Q: What does SevenNet-l3i5 (machine-learned potential) give for Li3AgTe (lithium silver telluride) (space group P6_3/m, No. 176)?
A: The E_f is -0.51 eV/atom.

Q: What does HSE06+D3(BJ) give for HfSnPt2Se8 (hafnium tin platinum selenide) (space group P2/m, No. 10)?
A: The calculated direct gap Eg,dir is 0.915 eV and the hole conductivity effective mass (directional harmonic mean) is 0.319 m_e.

Task: estimate the HSE06+BSE result for Li2O (lithium oxide) (space group P4_2/mnm, No. 136) (-0.75% uniaxial strain along [100]).
Answer: binding energy E_bind of the lowest momentum-direct exciton 0.712 eV, first bright exciton energy EX 4.505 eV and BSE refractive index at 589 nm 1.887
Measurements on unstrained Li2O (Fm-3m) find a refractive index of 1.644 (at 589.3 nm, 293 K).

Task: estimate the PBEsol result for Li3Sb (space group Fm-3m) (remark: without LO-TO splitting).
Answer: highest Γ-point phonon frequency 343 cm-1

Q: What does SOGGA give for CaCu4As2 (space group R-3m)?
A: The DOS within ~0.2 eV of EF is 0.224 states/eV per atom.

Q: What does PBEsol give for SrPbHf2S5O (space group Imm2, No. 44)?
A: The E_f is -1.69 eV/atom.

Task: estimate the PBEsol result for LiFeSeS (space group I2_12_12_1, No. 24) (remark: not the ground state; doubtful).
Answer: θD^el 185.5 K

Task: estimate the PET-OMat-S (machine-learned potential) result for Nb2AlC (niobium aluminum carbide) (space group R-3m, No. 166).
Answer: frequency of the lowest Γ-point optical mode (negative values denote imaginary frequencies) 159.3 cm-1

Q: What does PET-OMat-S (machine-learned potential) give for SrPtSn2Si (strontium platinum tin silicide) (space group I4mm, No. 107)?
A: The incompressibility is 68 GPa.

Task: estimate the r2SCAN result for IrWO5 (iridium tungsten oxide) (space group Amm2, No. 38) (remark: without LO-TO splitting).
Answer: highest Γ-point phonon frequency 946 cm-1

Q: What does vdW-DF3-opt1 give for WSi5C6 (space group P3m1, No. 156)?
A: The E_f is -0.09 eV/atom.

Task: estimate the PBEsol result for WNbC2 (tungsten niobium carbide) (space group P31m, No. 157).
Answer: E_f -0.05 eV/atom

Q: What does r2SCAN give for Ag2TiF6 (silver titanium fluoride) (space group P-31m, No. 162)?
A: The average volume per atom is 14.4 A^3/atom.

Q: What does PBEsol give for ScIn3O6 (scandium indium oxide) (space group P-6m2, No. 187)?
A: The average volume per atom is 13.1 A^3/atom.

Task: estimate the PBEsol result for intermetallic LaCuAuAg (space group R3m, No. 160) (remark: without LO-TO splitting).
Answer: highest Γ-point phonon frequency 174 cm-1

Task: estimate the TM result for ferroelectric LiNbO3 (remark: doubtful: the cell isn't fully relaxed).
Answer: E_f -2.66 eV/atom
When LiNbO3 (R3c) is measured, the formation enthalpy is -1338 kJ/mol.

Q: What does SevenNet-0+D3(BJ) (machine-learned potential) give for ZnAlAsSe (space group R3m)?
A: The incompressibility is 67 GPa.

Q: What does PET-OMAD-S (machine-learned potential) give for ordered MoGe0.5Si1.5 (space group P4/mmm, No. 123)?
A: The elastic modulus C44 is 151.1 GPa, the ν_VRH is 0.193, the polycrystalline P-wave velocity is 7.478 km/s, the vt (polycrystal) is 4.614 km/s and the θD^el is 634.1 K.

Task: estimate the HSE06 result for ordered In2Si0.5Ge1.5O7 (space group P1, No. 1) (remark: doubtful: the cell and its end members may not have kept one structure).
Answer: energy relative to the composition-weighted average of In2Si2O7 and In2Ge2O7 in their P21/c forms 3.533 meV atom⁻¹

Q: What does r2SCAN give for t-HfO2 (at 7.5 GPa)?
A: The incompressibility is 245 GPa.
Experimentally, HfO2 (PbCl2 type, Pnma) at ambient pressure has a bulk modulus of 340 GPa.

Q: What does r2SCAN give for KHBr2 (space group P6_3/mmc, No. 194)?
A: The conduction-band effective mass is 0.44 m_e.

Task: estimate the PBEsol result for Li2ZnBr4 (lithium zinc bromide) (space group I-4, No. 82) (remark: doubtful).
Answer: hole conductivity effective mass (directional harmonic mean) 1.022 m_e

Q: What does PBEsol give for Cs2PbSe2O8 (space group R-3m)?
A: The frequency of the lowest Γ-point optical mode (negative values denote imaginary frequencies) is -35.45 cm-1, the ε∞ (isotropic average) is 3.384, the long-wavelength index of refraction (isotropic average) is 1.839 and the signed birefringence (nε − nω) is -0.084.

Q: What does LDA give for YZn2Si (space group Amm2)?
A: The calculated bandgap energy is 0.00 eV.